Computed values

Q: What does DFT (r2SCAN) give for an ultrathin sheet of TaZrHfSe₆?
A: The density of states within about 0.4 eV of the Fermi energy is 0.319 states/eV per atom.

Task: estimate the DFT (r2SCAN) result for MoVLi₂O₄ (P1̄).
Answer: unit cell dimension a 2.778 Å, b-axis length 4.805 Å, cell parameter along the c axis 5.405 Å, ρ 5.412 g/cc, average distance from each atom to its closest neighbor 2.030 Å and average distance between Mo and its 6 nearest neighbours 2.091 Å

Q: What does PBE0@PBE give for a (0 1 0)-oriented GeSi₂N₄ surface (P2₁/m) (t_film = 7.4 Å)?
A: The computed min. direct gap is 3.106 eV.

Q: What does HSE06+D3(BJ) give for Cd₂HgS₂Se (P3m1)?
A: The computed min. direct gap is 1.173 eV.

Task: estimate the PET-OMat-S (machine-learned potential) result for NiRuGe₂ (P2₁/m).
Answer: isotropic shear modulus μ (Hill approximation) 56.57 GPa, Young's modulus E in the Hill approximation 150.6 GPa, Poisson's ratio from the Hill-averaged bulk and shear moduli 0.331, aggregate compressional wave velocity VP 5.052 km s⁻¹, S-wave velocity of the polycrystalline material 2.542 km s⁻¹ and Debye temperature derived from elastic moduli 348.3 K

Task: estimate the DFT-PBE result for the neutral In vacancy (VIn) in GaInPAs (P3m1) (36 atoms/cell) (remark: doubtful).
Answer: total spin moment per cell 0.247 Bohr magnetons and maximum spin magnetic moment on a single atom 0.042 Bohr magnetons

Task: estimate the DFT-PBE result for Al₆P₃Sb₂As (C2).
Answer: min. internuclear distance 2.414 Å

Q: What does DFT-PBE give for a (112̄0)-oriented Zn₂MgS₂Se surface (P3m1) (t_film = 7.9 Å)?
A: The surface energy σ is 0.35 J/m².

Task: estimate the MACE-MPA-0 (machine-learned potential) result for LaCeMg₂ (Fm3̄m).
Answer: cell volume per atom 29.8 Å³/atom

Task: estimate the DFT-PBEsol result for a (1 0 0)-oriented InMn₂B₂ surface (Cmmm) (t_film = 8.6 Å) (remark: doubtful).
Answer: average distance from each atom to its closest neighbor 2.041 Å, film thickness (nucleus to nucleus) 7.801 Å and min. internuclear distance 1.727 Å

Task: estimate the PET-OMat-S (machine-learned potential) result for AlGa₂Ta (I4̄m2).
Answer: bulk modulus B 133 GPa

Task: estimate the DFT-PBEsol result for Sn incorporated on the Ge sublattice (SnGe) in GeC₇ (P4̄3m) (1 out of 8).
Answer: computed width of the largest electronic gap close to EF 2.163 eV and computed energy separation between the highest filled and lowest empty states 2.163 eV